Compound & Space group & System & Theory & Closest phosphorus–selenium distance, charge state +1 [Å] & P off-site displacement, q = +1 [Å] & Closest phosphorus–selenium distance, charge state 0 [Å] & P off-site displacement, q = 0 [Å] & Closest phosphorus–selenium distance, charge state -1 [Å] & P off-site displacement, q = -1 [Å] \\
\hline
2H-molybdenum(IV) selenide & P6_3/mmc & P replacing Mo (P_{Mo}) & hybrid DFT (HSE06) & 2.36 & 0.81 & 2.35 & 0.80 & 2.36 & 0.78 \\